Calculations on a Mg_Li center (next to 6 Cl) in cubic ordered LiCl0.75Br0.25 [Pm-3m, No. 221] (site fraction 1/32) with HSE06 yield a calculated largest eigenvalue gap in the neighborhood of the Fermi level of 5.288 eV, a calculated E_LUMO − E_HOMO of 1.282 eV, a net spin magnetization integrated over the cell of 1 μB and a maximum spin magnetic moment on a single atom of 0.210 μB.
With r2SCAN+rVV10, we obtain for the (010) facet of orthorhombic HfZr2Rh2NiAl3 [Amm2, No. 38] (18.2 Å thin film) a N(E) within ~0.2 eV of EF of 0.623 states/eV per atom.
Calculations on the (100) facet of monoclinic YAgSSe [P21, No. 4] (12.5 Å thin film) with HSE06 yield a surface energy of 0.49 J m⁻².
With r²SCAN, we obtain for Hf substituting for Ti (site 2 of 2) in Ti2WMoC3 [P1] (1 in 8) a unit cell dimension a of 3.061 Å, a b-axis lattice constant of 5.300 Å, a length of lattice vector c of 5.283 Å, a mean dopant-site bond length (CN = 5) of 2.222 Å and a relative change in volume per atom of 1.708 %.
Calculations on the (010) facet of orthorhombic LuB2C [Pbam, No. 55] (13.5 Å thin film) with r²SCAN yield an E_vac − EF of 3.59 eV.
Calculations on the (110) facet of orthorhombic YTaN2O [Pnma, No. 62] (9.2 Å thin film) with HSE06 yield a surface energy of 1.85 J m⁻².
With PET-MAD-S 1.6 (machine-learned potential), we obtain for CsLiTlBi [R3m] a volume of 37.3 Å³/atom.
Calculations on a Pt_Ir center in cubic IrSn2 [Fm-3m, No. 225] (site fraction 1/8) with LDA (remark: doubtful: it includes the strain energy of another functional's geometry) yield a substitution energy E_sub of -0.76 eV.
With HSE06, we obtain for the (11-20) surface of ZrNiCuAl [P-6m2] (4.1 Å film) a N(E) within ~0.2 eV of EF of 0.446 states/eV per atom.
Calculations on a Mn_W center (site 3 of 3) in tetragonal ordered W0.875Mo0.125 [P-4m2, No. 115] (3.57% Mn doping) with PBEsol yield a unit cell dimension a of 5.017 Å, a length of lattice vector c of 4.997 Å, a mean dopant-site bond length (CN = 12) of 2.764 Å and a relative change in volume per atom of -1.077 %.
Calculations on a V_Zn^{0} center (site 3 of 3) in tetragonal Ba2Au3Zn4Sn [P-4m2, No. 115] (30-atom supercell, referenced to the pure elements) with BEEF-vdW (remark: doubtful: it includes the strain energy of another functional's geometry) yield a defect formation enthalpy ΔHf of 0.35 eV.
Calculations on a Hg_Zn center in tetragonal CaZnIn5 [P4/mmm, No. 123] (site fraction 1/4) with r2SCAN+D3(BJ) yield a N(E) within ~0.4 eV of EF of 0.380 states/eV per atom.
With PBEsol, we obtain for SnPb7S2Se4Te2 [I4/mmm] a volume of 28.9 Å³/atom.
With HSE06, we obtain for the (100) facet of monoclinic KFeAgF6 [C2, No. 5] (11.8 Å thin film) a maximum spin magnetic moment on a single atom of 4.195 μB.
Calculations on an Ag_W center in α-WP2 (16.7% Ag doping) with WC yield a N(E) within ~0.4 eV of EF of 0.358 states/eV per atom.
Calculations on CaIn2PbBr6 [R3] with r2SCANh yield a calculated largest eigenvalue gap in the neighborhood of the Fermi level of 3.897 eV and a calculated E_LUMO − E_HOMO of 3.897 eV.
With PBEsol, we obtain for tetragonal Ni4Au3 [I4/mmm, No. 139] a formation energy per atom of 0.09 eV/atom.
Calculations on a Ta_Nb center (site 3 of 3) in monoclinic Nb5V [C2/m, No. 12] (site fraction 1/20) with MS-PBEl yield a N(E) within ~0.4 eV of EF of 1.413 states/eV per atom.
Calculations on tetragonal YBiSe [P4/nmm, No. 129] with r²SCAN yield a unit cell dimension a of 4.264 Å and a length of lattice vector c of 8.937 Å.
Calculations on TiNb2Mo2Co [I4/mmm] with SevenNet-0 (machine-learned potential) yield a formation energy per atom of -0.24 eV/atom.
Calculations on the (11-20) facet of rhombohedral LaRhCuZn [R3m, No. 160] (4.3 Å thin film) with r²SCAN (remark: doubtful) yield a N(E) within ~0.2 eV of EF of 0.568 states/eV per atom.
Calculations on the (100) facet of tetragonal CaIr2GaSi [P4/nmm, No. 129] (6.2 Å thin film) with SCAN+rVV10 yield an E_vac − EF of 4.42 eV.
With vdW-DF-cx, we obtain for the (001) facet of monoclinic Y4CTe2 [C2/m, No. 12] (14.6 Å thin film) a N(E) within ~0.2 eV of EF of 0.653 states/eV per atom.
With SCAN+rVV10, we obtain for orthorhombic Ta2Ti2Mo5 [Fmm2, No. 42] a calculated electronic band gap of 0.00 eV.
With HSE06, we obtain for a neutral Mo vacancy (next to 4 Nb and 4 Ta) in TaNb3Mo4 [Pmmm] (32-atom cell, from the pure elements) (remark: doubtful: it includes the strain energy of another functional's geometry) a defect formation enthalpy ΔHf of 3.63 eV.
Calculations on a Hg_Tl center in trigonal CsTlTe [P3m1, No. 156] (site fraction 1/9) with RS-DDH (remark: doubtful) yield a calculated largest eigenvalue gap in the neighborhood of the Fermi level of 0.801 eV.
Calculations on an Au_Pt^{0} center (next to 4 Cu and 8 Pt) in tetragonal Pt4AuCu [P4/mmm, No. 123] (24-atom supercell, referenced to the pure elements) with PBEsol yield a defect formation enthalpy ΔHf of 0.14 eV.
Calculations on cubic Hf6In2S [Fm-3m, No. 225] with r2SCAN+D3(BJ) yield a formation energy per atom of -0.52 eV/atom.
With r²SCAN, we obtain for a Ga_In center in tetragonal Th2Pd2In [P4/mbm, No. 127] (site fraction 1/6) a unit cell dimension a of 7.863 Å, a length of lattice vector c of 3.861 Å, a mean dopant-site bond length (CN = 14) of 3.401 Å and a relative change in volume per atom of -0.723 %.
Calculations on a sheet of monoclinic Hf3Ti2Se8Te2 [Cm, No. 8] (1L) with r²SCAN yield a N(E) within ~0.2 eV of EF of 0.227 states/eV per atom.
With optPBE-vdW, we obtain for Ag substituting for Si in SiO2 [Im-3m] (1 in 8) a net spin magnetization integrated over the cell of 1 μB and a maximum spin magnetic moment on a single atom of 0.316 μB.
With SCAN+rVV10, we obtain for cubic MoAl12 [Im-3, No. 204] (remark: doubtful) a N(E) within ~0.4 eV of EF of 0.301 states/eV per atom.